{"compound": "aluminum (Al)", "space_group": "No. 225", "system": "P_i defect, PH3/H2 atmosphere at 1 bar per gas, in the absence of compound formation", "method": "PBEsol on rescaled r²SCAN geometries", "remark": "not checked against measurements", "log₁₀ c_eq (dissolved P atoms per host atom, T = 100 °C)": -26.1, "log₁₀ c_eq (dissolved P atoms per host atom, T = 400 °C)": -13.7, "log₁₀ c_eq (dissolved P atoms per host atom, T = 800 °C)": -7.8}